Holes in SnO (space group Pmn21) was studied in r²SCAN with spin–orbit coupling, where its Seebeck coefficient α for a doping density of 1e+18/cm³ at 300 K equals 544 μV K⁻¹, its Seebeck coefficient α for a doping density of 1e+19/cm³ at 300 K equals 347 μV K⁻¹, its Seebeck coefficient α for a doping density of 1e+20/cm³ at 300 K equals 159 μV K⁻¹ and its Seebeck coefficient α for a doping density of 1e+21/cm³ at 300 K equals 41 μV K⁻¹. Holes in titanium(IV) oxide (space group Pnma, #62) was studied in r²SCAN with spin–orbit coupling, where its Seebeck coefficient α for a doping density of 1e+18/cm³ at 300 K equals 728 μV K⁻¹, its Seebeck coefficient α for a doping density of 1e+19/cm³ at 300 K equals 530 μV K⁻¹, its Seebeck coefficient α for a doping density of 1e+20/cm³ at 300 K equals 334 μV K⁻¹ and its Seebeck coefficient α for a doping density of 1e+21/cm³ at 300 K equals 156 μV K⁻¹. Within r²SCAN with spin–orbit coupling, electrons in tetragonal YOF (space group P4/nmm) is found to have a Seebeck coefficient α for a doping density of 1e+18/cm³ at 300 K of -419 μV K⁻¹, a Seebeck coefficient α for a doping density of 1e+19/cm³ at 300 K of -228 μV K⁻¹ and a Seebeck coefficient α for a doping density of 1e+20/cm³ at 300 K of -76 μV K⁻¹. Within HSE06 with spin–orbit coupling, holes in C6H12MgO14P2 (space group P-1, #2) (remark: The holes are so heavy that they may hop rather than move in bands, which the calculation assumes) is found to have a Seebeck coefficient α for a doping density of 1e+18/cm³ at 300 K of 710 μV K⁻¹, a Seebeck coefficient α for a doping density of 1e+19/cm³ at 300 K of 511 μV K⁻¹, a Seebeck coefficient α for a doping density of 1e+20/cm³ at 300 K of 314 μV K⁻¹ and a Seebeck coefficient α for a doping density of 1e+21/cm³ at 300 K of 131 μV K⁻¹. Holes in TaS4 (space group C2/c) was studied in r²SCAN with spin–orbit coupling (remark: The undoped crystal's own electrons and holes change the coefficient by 10 μV/K or more up to 10¹⁸ per cm³ at 600 K and up to 10¹⁹ at 900 K, and the second set's often at heavier doping and lower temperature too. Those values hang on the gap, and on giving electrons and holes the same relaxation time. r2SCAN usually makes a gap too narrow. HSE06 gives these bands a gap of 1.29 eV), where its Seebeck coefficient α for a doping density of 1e+18/cm³ at 300 K equals 612 μV K⁻¹, its Seebeck coefficient α for a doping density of 1e+19/cm³ at 300 K equals 414 μV K⁻¹, its Seebeck coefficient α for a doping density of 1e+20/cm³ at 300 K equals 220 μV K⁻¹ and its Seebeck coefficient α for a doping density of 1e+21/cm³ at 300 K equals 62 μV K⁻¹. Within HSE06 with spin–orbit coupling, holes in Ba3BN3 (space group P4/mmm, #123) is found to have a Seebeck coefficient α for a doping density of 1e+18/cm³ at 300 K of 512 μV K⁻¹, a Seebeck coefficient α for a doping density of 1e+19/cm³ at 300 K of 317 μV K⁻¹, a Seebeck coefficient α for a doping density of 1e+20/cm³ at 300 K of 151 μV K⁻¹ and a Seebeck coefficient α for a doping density of 1e+21/cm³ at 300 K of 79 μV K⁻¹. Within HSE06 with spin–orbit coupling, holes in PbC4NH5S2 (space group P-1, #2) is found to have a Seebeck coefficient α for a doping density of 1e+18/cm³ at 300 K of 588 μV K⁻¹, a Seebeck coefficient α for a doping density of 1e+19/cm³ at 300 K of 391 μV K⁻¹, a Seebeck coefficient α for a doping density of 1e+20/cm³ at 300 K of 207 μV K⁻¹ and a Seebeck coefficient α for a doping density of 1e+21/cm³ at 300 K of 58 μV K⁻¹. Electrons in the conduction band of TlAlO2 (space group Fd-3m, #227) was studied in r²SCAN with spin–orbit coupling, where its Seebeck coefficient α for a doping density of 1e+18/cm³ at 300 K equals -392 μV K⁻¹, its Seebeck coefficient α for a doping density of 1e+19/cm³ at 300 K equals -203 μV K⁻¹, its Seebeck coefficient α for a doping density of 1e+20/cm³ at 300 K equals -66 μV K⁻¹ and its Seebeck coefficient α for a doping density of 1e+21/cm³ at 300 K equals -85 μV K⁻¹. Electrons in the conduction band of BaZnPF (space group P4/nmm, #129) was studied in r²SCAN with spin–orbit coupling (remark: The undoped crystal's own electrons and holes change the coefficient by 10 μV/K or more up to 10¹⁸ per cm³ at 900 K, and the second set's often at heavier doping and lower temperature too. Those values hang on the gap, and on giving electrons and holes the same relaxation time. r2SCAN usually makes a gap too narrow. HSE06 gives these bands a gap of 1.19 eV), where its Seebeck coefficient α for a doping density of 1e+18/cm³ at 300 K equals -382 μV K⁻¹, its Seebeck coefficient α for a doping density of 1e+19/cm³ at 300 K equals -195 μV K⁻¹ and its Seebeck coefficient α for a doping density of 1e+20/cm³ at 300 K equals -55 μV K⁻¹. Holes in MgHg2Se2S (space group Cmc21, #36) was studied in HSE06 with spin–orbit coupling, where its Seebeck coefficient α for a doping density of 1e+18/cm³ at 300 K equals 485 μV K⁻¹, its Seebeck coefficient α for a doping density of 1e+19/cm³ at 300 K equals 296 μV K⁻¹, its Seebeck coefficient α for a doping density of 1e+20/cm³ at 300 K equals 145 μV K⁻¹ and its Seebeck coefficient α for a doping density of 1e+21/cm³ at 300 K equals 49 μV K⁻¹. Within HSE06 with spin–orbit coupling, holes in zinc hexafluorostannate (space group R-3, #148) is found to have a Seebeck coefficient α for a doping density of 1e+18/cm³ at 300 K of 780 μV K⁻¹, a Seebeck coefficient α for a doping density of 1e+19/cm³ at 300 K of 582 μV K⁻¹, a Seebeck coefficient α for a doping density of 1e+20/cm³ at 300 K of 384 μV K⁻¹ and a Seebeck coefficient α for a doping density of 1e+21/cm³ at 300 K of 185 μV K⁻¹. Within r²SCAN with spin–orbit coupling, holes in Sr2Bi3 (space group Pnna) (remark: The undoped crystal's own electrons and holes change the coefficient by 10 μV/K or more up to 10²¹ per cm³ at 300 K, up to 10²¹ at 600 K and up to 10²¹ at 900 K, and the second set's often at heavier doping and lower temperature too. Those values, of which some even have their sign reversed, hang on the overlap, and on giving electrons and holes the same relaxation time. r2SCAN can close a real gap. HSE06 gives these bands no gap) is found to have a Seebeck coefficient α for a doping density of 1e+18/cm³ at 300 K of -8 μV K⁻¹, a Seebeck coefficient α for a doping density of 1e+19/cm³ at 300 K of -8 μV K⁻¹, a Seebeck coefficient α for a doping density of 1e+20/cm³ at 300 K of -8 μV K⁻¹ and a Seebeck coefficient α for a doping density of 1e+21/cm³ at 300 K of -4 μV K⁻¹. Holes in silicon(IV) oxide (space group R-3, #148) was studied in r²SCAN with spin–orbit coupling (remark: The holes are so heavy that they may hop rather than move in bands, which the calculation assumes), where its Seebeck coefficient α for a doping density of 1e+18/cm³ at 300 K equals 756 μV K⁻¹, its Seebeck coefficient α for a doping density of 1e+19/cm³ at 300 K equals 558 μV K⁻¹, its Seebeck coefficient α for a doping density of 1e+20/cm³ at 300 K equals 360 μV K⁻¹ and its Seebeck coefficient α for a doping density of 1e+21/cm³ at 300 K equals 159 μV K⁻¹. Holes in Sn3O4 (space group P21/c) was studied in r²SCAN with spin–orbit coupling, where its Seebeck coefficient α for a doping density of 1e+18/cm³ at 300 K equals 671 μV K⁻¹, its Seebeck coefficient α for a doping density of 1e+19/cm³ at 300 K equals 473 μV K⁻¹, its Seebeck coefficient α for a doping density of 1e+20/cm³ at 300 K equals 277 μV K⁻¹ and its Seebeck coefficient α for a doping density of 1e+21/cm³ at 300 K equals 97 μV K⁻¹. Holes in pyrite-type platinum diantimonide (space group Pa-3, #205) was studied in HSE06 with spin–orbit coupling, where its Seebeck coefficient α for a doping density of 1e+18/cm³ at 300 K equals 220 μV K⁻¹, its Seebeck coefficient α for a doping density of 1e+19/cm³ at 300 K equals 280 μV K⁻¹, its Seebeck coefficient α for a doping density of 1e+20/cm³ at 300 K equals 149 μV K⁻¹ and its Seebeck coefficient α for a doping density of 1e+21/cm³ at 300 K equals 45 μV K⁻¹. Electrons in the conduction band of LaHfTaO6 (space group P-31c, #163) was studied in r²SCAN with spin–orbit coupling, where its Seebeck coefficient α for a doping density of 1e+18/cm³ at 300 K equals -736 μV K⁻¹, its Seebeck coefficient α for a doping density of 1e+19/cm³ at 300 K equals -538 μV K⁻¹, its Seebeck coefficient α for a doping density of 1e+20/cm³ at 300 K equals -342 μV K⁻¹ and its Seebeck coefficient α for a doping density of 1e+21/cm³ at 300 K equals -160 μV K⁻¹. Holes in copper(I) tetrathiomolybdate (space group P-42m, #111) was studied in HSE06 with spin–orbit coupling, where its Seebeck coefficient α for a doping density of 1e+18/cm³ at 300 K equals 580 μV K⁻¹, its Seebeck coefficient α for a doping density of 1e+19/cm³ at 300 K equals 383 μV K⁻¹, its Seebeck coefficient α for a doping density of 1e+20/cm³ at 300 K equals 199 μV K⁻¹ and its Seebeck coefficient α for a doping density of 1e+21/cm³ at 300 K equals 85 μV K⁻¹. Within HSE06 with spin–orbit coupling, holes in KZn4P3 (space group R-3m, #166) is found to have a Seebeck coefficient α for a doping density of 1e+18/cm³ at 300 K of 497 μV K⁻¹, a Seebeck coefficient α for a doping density of 1e+19/cm³ at 300 K of 305 μV K⁻¹, a Seebeck coefficient α for a doping density of 1e+20/cm³ at 300 K of 136 μV K⁻¹ and a Seebeck coefficient α for a doping density of 1e+21/cm³ at 300 K of 19 μV K⁻¹. Within r²SCAN with spin–orbit coupling, electrons in Zr2TiNi4Sb4 (space group I-42m) (remark: The undoped crystal's own electrons and holes change the coefficient by 10 μV/K or more up to 10¹⁸ per cm³ at 600 K and up to 10¹⁹ at 900 K, and the second set's often at heavier doping and lower temperature too. Those values hang on the gap, and on giving electrons and holes the same relaxation time. HSE06 gives these bands a gap of 0.69 eV) is found to have a Seebeck coefficient α for a doping density of 1e+18/cm³ at 300 K of -570 μV K⁻¹, a Seebeck coefficient α for a doping density of 1e+19/cm³ at 300 K of -374 μV K⁻¹, a Seebeck coefficient α for a doping density of 1e+20/cm³ at 300 K of -192 μV K⁻¹ and a Seebeck coefficient α for a doping density of 1e+21/cm³ at 300 K of -70 μV K⁻¹. Holes in As2Te2S (space group R-3m, #166) was studied in r²SCAN with spin–orbit coupling (remark: The undoped crystal's own electrons and holes change the coefficient by 10 μV/K or more up to 10¹⁸ per cm³ at 600 K and up to 10¹⁹ at 900 K, and the second set's often at heavier doping and lower temperature too. Those values hang on the gap, and on giving electrons and holes the same relaxation time. r2SCAN usually makes a gap too narrow. HSE06 gives these bands a gap of 0.81 eV), where its Seebeck coefficient α for a doping density of 1e+18/cm³ at 300 K equals 569 μV K⁻¹, its Seebeck coefficient α for a doping density of 1e+19/cm³ at 300 K equals 372 μV K⁻¹, its Seebeck coefficient α for a doping density of 1e+20/cm³ at 300 K equals 188 μV K⁻¹ and its Seebeck coefficient α for a doping density of 1e+21/cm³ at 300 K equals 66 μV K⁻¹. Within HSE06 with spin–orbit coupling, electrons in the conduction band of Ca2Zn2As3 (space group C2/m, #12) is found to have a Seebeck coefficient α for a doping density of 1e+18/cm³ at 300 K of -432 μV K⁻¹, a Seebeck coefficient α for a doping density of 1e+19/cm³ at 300 K of -247 μV K⁻¹, a Seebeck coefficient α for a doping density of 1e+20/cm³ at 300 K of -101 μV K⁻¹ and a Seebeck coefficient α for a doping density of 1e+21/cm³ at 300 K of -12 μV K⁻¹. Holes in ScNbNi2Sn2 (space group R3m, #160) was studied in HSE06 with spin–orbit coupling, where its Seebeck coefficient α for a doping density of 1e+18/cm³ at 300 K equals 602 μV K⁻¹, its Seebeck coefficient α for a doping density of 1e+19/cm³ at 300 K equals 404 μV K⁻¹, its Seebeck coefficient α for a doping density of 1e+20/cm³ at 300 K equals 214 μV K⁻¹ and its Seebeck coefficient α for a doping density of 1e+21/cm³ at 300 K equals 69 μV K⁻¹. Electrons in the conduction band of KNaSe (space group Pnma, #62) was studied in r²SCAN with spin–orbit coupling, where its Seebeck coefficient α for a doping density of 1e+18/cm³ at 300 K equals -324 μV K⁻¹, its Seebeck coefficient α for a doping density of 1e+19/cm³ at 300 K equals -144 μV K⁻¹ and its Seebeck coefficient α for a doping density of 1e+20/cm³ at 300 K equals -39 μV K⁻¹. Holes in Ge7Si9 (space group P1) was studied in HSE06 with spin–orbit coupling, where its Seebeck coefficient α for a doping density of 1e+18/cm³ at 300 K equals 430 μV K⁻¹, its Seebeck coefficient α for a doping density of 1e+19/cm³ at 300 K equals 242 μV K⁻¹, its Seebeck coefficient α for a doping density of 1e+20/cm³ at 300 K equals 110 μV K⁻¹ and its Seebeck coefficient α for a doping density of 1e+21/cm³ at 300 K equals 31 μV K⁻¹.